First-principles data

3C-SiC (space group F-43m, #216), point defect Sc(C), defect charge +3, off-center Sc resembling an interstitial next to a vacancy, scattering by free carriers excluded, 1e20 defects per cm³ by PBEsol (partly with r2SCAN force constants) + T-matrix and Boltzmann transport (remark: the same calculation in r2SCAN missed its lab check on dopants that give free carriers; the defect's scattering is probably a little low; from a small supercell, whose images affect the defect strongly) => lattice thermal conductivity κL at 300 K including only the force-constant perturbation of the defect 168 W m⁻¹ K⁻¹